DFT results

Within LDA, Bi2Sb2STe5 (R3m) (+2% uniaxial strain along [11-20]) is found to have a m_h* (harmonic average over directions) of 0.210 m_e. Within MS0, CsCl-type thallium(I) bromide is found to have a m_h* (harmonic average over directions) of 0.429 m_e. Experiment gives it a hole mass of 0.7 m_e (cubic, polaron). BaS6 (C2/c, #15) was studied in vdW-DF2, where its m_h* (harmonic average over directions) equals 0.578 m_e. C14N2H6TeSe (P1) was studied in PBEsol+D3(BJ) (remark: doubtful), where its m_h* (harmonic average over directions) equals 0.572 m_e.